First-principles data

PET-OMAD-S (machine-learned potential) gives α-AgGaO2 [R-3m] a G$_{VRH}$ of 46.18 GPa, a VRH-averaged elastic modulus E of 125.5 GPa, a C11 of 233.2 GPa, a C12 of 84.61 GPa, a C13 of 77.93 GPa and a C33 of 418.9 GPa.

PBEsol predicts that Pb2SeS [P4/mmm] has a G$_{VRH}$ of 30.64 GPa, a VRH-averaged elastic modulus E of 77.84 GPa, a highest Γ-point phonon frequency of the simulation cell of 104.5 cm^-1, an energy relative to the composition-weighted average of PbSe and PbS in their Fm$\bar{3}$m forms of 13.16 meV atom⁻¹, a Poisson's ratio (Hill) of 0.270 and a longitudinal acoustic velocity (polycrystalline average) of 3.481 km s⁻¹.